{"formula": "β-Ga₂O₃", "case": "Fᵢ, q = -1", "xc": "DFT (PBEsol)", "distance from F to Ga (the 2 nearest Ga) [Å]": 1.96, "stretching force constant between F and Ga (the 2 nearest Ga) [eV/Å²]": 5.2, "distance from F to O (the nearest O) [Å]": 2.27, "stretching force constant between F and O (the nearest O) [eV/Å²]": 6.3, "distance from F to O (the 2nd to 3rd nearest O) [Å]": 2.34, "stretching force constant between F and O (the 2nd to 3rd nearest O) [eV/Å²]": 5.6}
{"formula": "zinc-blende GaAs", "sg": "F-43m", "case": "interstitial F, charge -1", "xc": "hybrid DFT (HSE06)", "distance from F to Ga (the 4 nearest Ga) [Å]": 2.32, "stretching force constant between F and Ga (the 4 nearest Ga) [eV/Å²]": -1.0, "distance from F to As (the 6 nearest As) [Å]": 2.90, "stretching force constant between F and As (the 6 nearest As) [eV/Å²]": 1.8}
{"formula": "wurtzite GaN", "sg": "P6₃mc, No. 186", "case": "Fᵢ, q = -1", "xc": "DFT (PBEsol)", "distance from F to Ga (the 4th to 6th nearest Ga) [Å]": 2.55, "stretching force constant between F and Ga (the 4th to 6th nearest Ga) [eV/Å²]": -0.2}